formula  space group  case  functional  remark  result
RuSi15B8P8  C2  (001) surface  r²SCAN  -  γ_surf 1.70 J m-2
TbPtIn5  P4/mmm  -  r2SCAN+rVV10  4f moments left out  net magnetization 0.00 μB per atom
Pd-Ga compound PdGa6  Cmcm, #63  -  r²SCAN  -  volume per atom 17.6 Å3/atom
HgAg4Ge2S7(110) surface  Cc, #9  -  r²SCAN  -  γ_surf 0.29 J m-2